First-principles data

At the transition-state theory on r²SCAN+rVV10 level, the reaction Zr-O-H* + Zr(NMe2)4 → Zr-O-Zr(NMe2)3* + HNMe2 (next cycle's ligand exchange; following O-H* + ZrCl4 → O-ZrCl3* + HCl and then O-ZrCl3* + H2O → O-ZrCl2(OH)* + HCl and then O-ZrCl2(OH)* + H2O → O-ZrCl(OH)2* + HCl and then O-ZrCl(OH)2* + H2O → O-Zr(OH)3* + HCl; the grafted Zr is bonded to one O and one OH of the surface) on OH-terminated α-cristobalite SiO₂(101) with 4.9 OH nm⁻² as single silanols (A_cell = 1.63 nm²) (remark: this method missed its lab check on barriers; the products lie above the transition state) shows a log10 of the rate constant of crossing the barrier in s⁻¹ (from the adsorbed state, 100 °C) of 10.7, a log10 of the rate constant of crossing the barrier in s⁻¹ (from the adsorbed state, 200 °C) of 11.0, a log10 of the rate constant of crossing the barrier in s⁻¹ (from the adsorbed state, 300 °C) of 11.2 and a log10 of the rate constant of crossing the barrier in s⁻¹ (from the adsorbed state, 400 °C) of 11.3.